Compound, Symmetry, Theory, Average distance from I to the nearest atom [Å]
Mo₂O₂ICl₇, P1, r²SCAN+rVV10, 2.660